First-principles data

When a top Hf atom (originally bonded to 4 O and 3 Cl) carrying 3 hfac (the surface has 3 Cl fewer) on chlorinated (-111)-oriented slab of monoclinic HfO2 with 9.2 × 10¹⁴ chlorine atoms per cm² (lateral cell area of 1.31 nm²) is calculated with r²SCAN+rVV10 (remark: a state may be metastable; crowded by its periodic images; includes the strain of a crowded layer), the atomic charge of Hf from Bader analysis is 2.75 e, the total ligand charge by Bader partitioning is -2.11 e, the outward atomic displacement of Hf is 4.34 Å, the shortest surface bond of the Hf atom is 2.44 Å and the number of surface bonds retained by the Hf atom is 1. When the added Hf atom (originally bonded to 6 F) carrying 3 Br (the surface has 3 F fewer) on HfF4(100) with one added HfF4 unit (1.52 nm² cell) is calculated with r²SCAN+rVV10, the atomic charge of Hf from Bader analysis is 2.56 e, the total ligand charge by Bader partitioning is -1.66 e, the outward atomic displacement of Hf is 0.23 Å, the shortest surface bond of the Hf atom is 2.04 Å and the number of surface bonds retained by the Hf atom is 3.